Computed values

Crystal & Space group & Case & Theory & Remark & Result \\
\hline
hexagonal Pd$_{7}$Pt$_{2}$ & P-62m & - & HSE06 & - & density of states within about 0.2 eV of the Fermi level 1.335 states/eV per atom \\
rhombohedral BiCa$_{2}$S & R-3m & (11-20) surface plane, 4.0 Å thick & PBEsol & doubtful & density of states within about 0.2 eV of the Fermi level 0.074 states/eV per atom \\
Hf2Cu2Ga & P4/mbm & - & r2SCAN+SOC & - & density of states within about 0.2 eV of the Fermi level 0.482 states/eV per atom \\
orthorhombic CuIrMg$_{3}$ & Cmcm & - & HSE06 & - & density of states within about 0.2 eV of the Fermi level 0.338 states/eV per atom \\
trigonal PS$_{2}$Y$_{3}$ & P-3m1 & - & PBEsol & - & density of states within about 0.2 eV of the Fermi level 0.361 states/eV per atom \\
tetragonal AlIr$_{3}$V$_{2}$ & P4/mmm & (110) surface plane, 5.9 Å thick & PBEsol & - & density of states within about 0.2 eV of the Fermi level 0.959 states/eV per atom \\
tetragonal AuLa$_{2}$Pt$_{2}$ & P4/mbm & (101) surface plane, 12.1 Å thick & HSE06 & doubtful & density of states within about 0.2 eV of the Fermi level 0.462 states/eV per atom \\
tetragonal Ru$_{5}$V$_{4}$Zr & P4/mmm & - & OFR2 & - & density of states within about 0.2 eV of the Fermi level 1.103 states/eV per atom \\
tetragonal LaP$_{2}$Rh$_{2}$ & I4/mmm & - & r²SCAN & - & density of states within about 0.2 eV of the Fermi level 0.400 states/eV per atom \\
trigonal HfP$_{2}$Pd$_{2}$ & P-3m1 & (11-20) surface plane, 7.8 Å thick & optB88-vdW & - & density of states within about 0.2 eV of the Fermi level 0.547 states/eV per atom \\
tetragonal AgAu$_{4}$Ni & P4/mmm & (110) surface plane, 8.1 Å thick & LDA & - & density of states within about 0.2 eV of the Fermi level 0.784 states/eV per atom \\
monoclinic AgCr$_{2}$S$_{4}$ & C2/m & (001) surface plane, 10.5 Å thick & LDA & - & density of states within about 0.2 eV of the Fermi level 0.464 states/eV per atom; spin polarisation near the Fermi level -57.73 %; largest spin moment on one atom 2.185 μB \\